At the r²SCAN+rVV10 level, a free-standing (0001) film of 4 cation layers cut from hexagonal (P-3m1) La2O3 (indexed on a 3.9 × 3.9 × 6.1 Å cell, 2×2 cell, with 1 × (O replaced by 2 F) on each face per 53 Å² cell) (remark: the same calculation in HSE06 missed its lab check; it may have no barrier to the lower form; only metastable; the k-mesh can miss a band edge) shows an ionisation energy from the bulk band edge (face with the higher vacuum level) of 5.75 eV and a bulk-based ionization potential (IP) of the surface with lower E_vac of 5.68 eV.